Simulation summary

rhombohedral Cs4CI3 in No. 166 by diffusion Monte Carlo on cohesion (with LDA's fixed nodes) => atomisation energy per atom calculated with diffusion QMC 3.15 eV atom⁻¹